hybrid DFT (HSE06) predicts that BaCa2Hg4 [Immm] has a density of electronic states g(E) within roughly 0.2 eV on either side of the Fermi level of 0.655 states/eV per atom.

DFT-PBEsol predicts that monoclinic Ba-Ca-Rh-In compound BaCaRh₄In₂ [No. 10] (+3.6% biaxial strain in the (001) plane, other dimensions held) has a density of electronic states g(E) within roughly 0.2 eV on either side of the Fermi level of 0.768 states/eV per atom, an elastic strain energy of 27.54 meV per atom and a mean biaxial stress (tension positive) of 4.929 GPa.

DFT (r2SCAN) gives CuInGe2O6 [R3] a density of electronic states g(E) within roughly 0.2 eV on either side of the Fermi level of 0.435 states/eV per atom.

optB88-vdW predicts that monoclinic Ti₂NbSiGe₅ [No. 5] has a density of electronic states g(E) within roughly 0.2 eV on either side of the Fermi level of 0.346 states/eV per atom.